Simulation summary

formula; space group; method; crystallographic density D_x [g/cm^3]; energy above the convex hull of competing phases [meV/atom]; E_coh per atom [eV per atom]; DOS(E_F) [per eV per atom]
tetragonal Ce2MgNi2; P4/mbm, No. 127; r2SCAN; 6.88; 63; 4.04; 1.28
CsCl-type LuZn; -; r2SCAN; 9.56; -65; 3.26; 0.626